Calculated properties

## PdGe2 [I4/mcm]
SevenNet-0 (machine-learned potential) results
energy of formation: -0.24 eV per atom

## matlockite-type SrFCl [P4/nmm], +1.2% biaxial strain in the (001) plane
GGA-PBEsol results
strain normal to the (001) plane: -1.282 %

## WSSe [P-6m2], on the lattice of ReSSe
PBE+D3(BJ) results
mean distance to the nearest neighbour: 2.464 Å
mean distance from the W site to its 6 nearest neighbours: 2.464 Å

## TiNbPt4Al2 [P4/mmm]
GGA-PBE results
density: 13.00 g/cm³
mean distance to the nearest neighbour: 2.746 Å
lattice constant a: 4.052 Å
lattice constant c: 7.589 Å
mean distance from the Pt site to its 8 nearest neighbours: 2.776 Å

## Cd8SSe4Te3 [P3m1]
GGA-PBE results
energy of formation: -0.54 eV per atom

## TaW [Cmmm], +2% uniaxial strain along [010]
PW91 results
density of states within about 0.2 eV of the Fermi level: 0.735 states/eV per atom
mean Fermi velocity: 6.525 10⁵ m/s

## Hf2Ti2CN3 [R-3m]
optB88-vdW results
remark: doubtful: it includes the strain energy of another functional's geometry
energy of formation: -1.78 eV per atom

## Al2PSb [R3m], -1% biaxial strain in the (0001) plane
GGA-PBE results
strain normal to the (0001) plane: 0.502 %

## Rb2MnOF4 [Cmcm]
PBE+U results
largest spin moment on one atom: 2.820 μB

## Sc2InAlN4 [R-3m], +2% uniaxial strain along [0001]
GGA-PBEsol results
mean transverse strain: -0.354 %

## KBaTi2O6 [P4/mmm], +0.8% biaxial strain in the (001) plane
LDA results
strain normal to the (001) plane: -0.544 %

## Ti4InAlO2 [P-6m2], -0.8% biaxial strain in the (10-10) plane
CHGNet 0.3.0 (machine-learned potential) results
volume: 14.1 Å³ per atom

## Hf2Zr2N3 [R3m]
GGA-PBEsol results
energy of formation: -1.69 eV per atom

## MoP (molybdenum phosphide) [P-6m2]
revPBE results
lowest optical phonon at the zone centre (negative if imaginary): 387.1 cm⁻¹

## SnO2 (stannic oxide) [Fd-3m]
MACE-MPA-0+D3(BJ) (machine-learned potential) results
bulk modulus: 65 GPa
measured: SnO2 (cassiterite (rutile structure), P42/mnm): bulk modulus = 212.3 GPa (298 K, adiabatic)

## D022 tantalum trialuminide
vdW-DF-C09 results
density of states within about 0.2 eV of the Fermi level: 0.155 states/eV per atom
mean Fermi velocity: 3.438 10⁵ m/s